DFT results

* Pca2₁ Hf₀.₅Zr₀.₅O₂ with 6.25% La on cation sites and 3.12% H on anion sites, 0 GPa, one Hf₁₅Zr₁₅La₂O₆₂H₂ quasirandom supercell, spatially uniform +P to −P switching, tetragonal pathway: r2SCAN+rVV10 mean anion displacement relative to the cations 0.544 Å, effective charge of an anion over its travel -1.89 e
* wurtzite GaN with In on 16.7% of the cation sites, (0001) film at -1% biaxial strain, one quasi-random Ga40In8N48 cell, uniform polarization reversal through the layered hexagonal structure: r2SCAN+rVV10 mean anion displacement relative to the cations 1.328 Å, effective charge of an anion over its travel -2.94 e
* polar orthorhombic (Pca21) Hf0.5Zr0.5O2 with Mg on 3.12% of the cation sites, compensating vacancies on 1.56% of the O sites and uncompensated vacancies on 1.56% of the O sites, stress-free, one quasi-random Zr16Hf15MgO62 cell, uniform polarization reversal through the tetragonal structure: r2SCAN+rVV10 mean anion displacement relative to the cations 0.545 Å, effective charge of an anion over its travel -1.97 e
* polar orthorhombic (Pca21) ZrO2 with La on 6.25% of the cation sites, Sc on 6.25% of the cation sites and compensating vacancies on 3.12% of the O sites, stress-free, one quasi-random Zr28La2Sc2O62 cell, uniform polarization reversal with the polar and spacer layers swapping roles: r2SCAN+rVV10 (remark: a more distorted form of the stress-free polar phase is lower; includes an atom's hop to another site) mean anion displacement relative to the cations 0.487 Å, effective charge of an anion over its travel -1.97 e
* polar orthorhombic Hf₀.₅Zr₀.₅O₂ doped with 6.25% La (cation-site basis) with both compensating (1.56%) and uncompensated (3.12%) vacancies on the O sites, 0 GPa, one Hf₁₅Zr₁₅La₂O₆₁ quasirandom supercell, spatially uniform +P to −P switching, tetragonal pathway: r2SCAN+rVV10 (remark: the tetragonal structure is distorted) mean anion displacement relative to the cations 0.516 Å, effective charge of an anion over its travel -1.90 e
* Hf₀.₅Zr₀.₅O₂ (polar orthorhombic, Pca2_1) co-doped with Al on 3.12% and Sc on 3.12% of cation sites, with charge-compensating vacancies on 1.56% of the O sublattice, 0 GPa, one Hf₁₅Zr₁₅AlScO₆₃ quasirandom supercell, spatially uniform +P to −P switching, tetragonal pathway: r2SCAN+rVV10 mean anion displacement relative to the cations 0.522 Å, effective charge of an anion over its travel -1.95 e
* wurtzite AlN alloyed with Zn and Zr at 16.7% and 16.7% of the cation sites, respectively, uniform switching path through layered-hexagonal, (0001) film, ε_biax = 0%, one quasirandom Al₃₂Zn₈Zr₈N₄₈ cell: r2SCAN+rVV10 mean anion displacement relative to the cations 1.138 Å, effective charge of an anion over its travel -2.97 e
* polar o-Hf₀.₅Zr₀.₅O₂ co-doped on the cation sublattice with Mg (3.12%) and Ta (6.25%), zero stress, single Zr₁₅Hf₁₄Ta₂MgO₆₄ SQS cell, homogeneous polarization switching with polar and spacer layers interchanged: r2SCAN+rVV10 mean anion displacement relative to the cations 0.564 Å, effective charge of an anion over its travel -1.97 e
* C-doped Pca2₁ Hf₀.₅Zr₀.₅O₂ with C substituting on 3.12% of the anion sublattice and compensating O vacancies on 3.12% of O sites, zero stress, single Hf₁₆Zr₁₆C₂O₆₀ SQS cell, homogeneous polarization switching with polar and spacer layers interchanged: r2SCAN+rVV10 mean anion displacement relative to the cations 0.499 Å, effective charge of an anion over its travel -2.02 e
* polar orthorhombic (Pca21) ZrO2 with Y on 6.25% of the cation sites and V on 6.25% of the cation sites, stress-free, one quasi-random Zr28Y2V2O64 cell, uniform polarization reversal with the polar and spacer layers swapping roles: r2SCAN+rVV10 mean anion displacement relative to the cations 0.451 Å, effective charge of an anion over its travel -1.96 e
* wurtzite ZnO with Li on 25% of the cation sites and In on 25% of the cation sites, stress-free, one quasi-random Zn24Li12In12O48 cell, uniform polarization reversal through the layered hexagonal structure: r2SCAN+rVV10 mean anion displacement relative to the cations 1.046 Å, effective charge of an anion over its travel -1.98 e
* polar orthorhombic (Pca21) HfO2 with Gd on 12.5% of the cation sites and compensating vacancies on 3.12% of the O sites, (111) film at 0% biaxial strain, one quasi-random Hf28Gd4O62 cell, uniform polarization reversal through the tetragonal structure: r2SCAN+rVV10 (remark: the tetragonal structure is distorted) mean anion displacement relative to the cations 0.410 Å, effective charge of an anion over its travel -1.99 e
* wurtzite AlN alloyed with Mg and Zr at 16.7% and 16.7% of the cation sites, respectively, uniform switching path through layered-hexagonal, (0001) film, ε_biax = 0%, one quasirandom Al₃₂Mg₈Zr₈N₄₈ cell: r2SCAN+rVV10 mean anion displacement relative to the cations 1.100 Å, effective charge of an anion over its travel -2.99 e
* vacancy-compensated Er-doped Pca2₁ HfO₂, Er on 6.25% of cation sites and vacancies on 1.56% of O sites, uniform cation-plane-crossing switching path through Pbcm (oxygen crosses), (111) film, ε_biax = -2%, one quasirandom Hf₃₀Er₂O₆₃ cell: r2SCAN+rVV10 mean anion displacement relative to the cations 0.675 Å, effective charge of an anion over its travel -2.03 e
* vacancy-compensated Sc-doped Pca2₁ HfO₂, Sc on 6.25% of cation sites and vacancies on 1.56% of O sites, biaxially strained (-1%) (001) film, single Hf₃₀Sc₂O₆₃ SQS, coherent polarization reversal by exchange of the polar and nonpolar spacer layers: r2SCAN+rVV10 mean anion displacement relative to the cations 0.555 Å, effective charge of an anion over its travel -1.98 e
* polar o-HfO₂ co-doped on the cation sublattice with Sr (6.25%) and Nb (12.5%), 0 GPa, one Hf₂₆Nb₄Sr₂O₆₄ quasirandom supercell, spatially uniform +P to −P switching, tetragonal pathway: r2SCAN+rVV10 (remark: the tetragonal structure is distorted) mean anion displacement relative to the cations 0.550 Å, effective charge of an anion over its travel -1.96 e
* vacancy-compensated Zn-doped Pca2₁ ZrO₂, Zn on 3.12% of cation sites and vacancies on 1.56% of O sites, biaxially strained (-2%) (001) film, single Zr₃₁ZnO₆₃ SQS, coherent polarization reversal by exchange of the polar and nonpolar spacer layers: r2SCAN+rVV10 mean anion displacement relative to the cations 0.582 Å, effective charge of an anion over its travel -2.05 e
* polar orthorhombic (Pca21) HfO2 with Sc on 3.12% of the cation sites and P on 3.12% of the cation sites, stress-free, one quasi-random Hf30ScPO64 cell, uniform polarization reversal through the tetragonal structure: r2SCAN+rVV10 (remark: the tetragonal structure is distorted) mean anion displacement relative to the cations 0.519 Å, effective charge of an anion over its travel -1.94 e
* vacancy-compensated Eu-doped Pca2₁ HfO₂, Eu on 6.25% of cation sites and vacancies on 1.56% of O sites, zero pressure, single Hf₃₀Eu₂O₆₃ SQS realization, uniform (no nucleation or domain walls) switching via Pbcm with through-plane O displacement past the cations: r2SCAN+rVV10 mean anion displacement relative to the cations 0.699 Å, effective charge of an anion over its travel -2.04 e
* ferroelectric orthorhombic ZrO₂ (space group Pca21) with 3.12% of the anion sites occupied by Se, Zr₃₂O₆₂Se₂ cell at zero stress, coherent polarization reversal along the Pbcm pathway, O ions moving across the cation planes: r2SCAN+rVV10 mean anion displacement relative to the cations 0.585 Å, effective charge of an anion over its travel -2.05 e
* vacancy-compensated Mg-doped Pca2₁ Hf₀.₅Zr₀.₅O₂, Mg on 6.25% of cation sites and vacancies on 3.12% of O sites, uniform cation-plane-crossing switching path through Pbcm (oxygen crosses), (111) film, ε_biax = +2%, one quasirandom Hf₁₅Zr₁₅Mg₂O₆₂ cell: r2SCAN+rVV10 mean anion displacement relative to the cations 0.794 Å, effective charge of an anion over its travel -2.00 e
* wurtzite AlN alloyed with Mg and Zr at 8.33% and 8.33% of the cation sites, respectively, uniform switching path through layered-hexagonal, (0001) film, ε_biax = +2%, one quasirandom Al₄₀Mg₄Zr₄N₄₈ cell: r2SCAN+rVV10 mean anion displacement relative to the cations 1.036 Å, effective charge of an anion over its travel -3.03 e
* vacancy-compensated Ga-doped Pca2₁ Hf₀.₂₅Zr₀.₇₅O₂, Ga on 6.25% of cation sites and vacancies on 1.56% of O sites, zero stress, single Zr₂₃Hf₇Ga₂O₆₃ SQS cell, homogeneous polarization switching with polar and spacer layers interchanged: r2SCAN+rVV10 mean anion displacement relative to the cations 0.476 Å, effective charge of an anion over its travel -1.96 e
* polar orthorhombic (Pca21) Hf0.5Zr0.5O2 with Y on 12.5% of the cation sites and W on 6.25% of the cation sites, stress-free, one quasi-random Hf13Zr13Y4W2O64 cell, uniform polarization reversal with oxygen crossing the cation planes, through Pbcm: r2SCAN+rVV10 mean anion displacement relative to the cations 0.736 Å, effective charge of an anion over its travel -2.04 e